Simulation summary

HSE06 hybrid DFT run on rutile germanium(IV) oxide, complex formed by nitrogen incorporated on the oxygen sublattice and nitrogen incorporated on the oxygen sublattice, charge +1, spin 1/2, about C1 symmetry, nucleus: Ge with 5 O at 1.87 to 1.89 Å and 1 N at 2.08 Å, 3.11 Å from the atom with the most spin (remark: this charge is never the stable one; the sign means little, as η is near 1) finished: e²qQ/h of ⁷³Ge = 19.7 MHz, EFG asymmetry parameter η = 0.98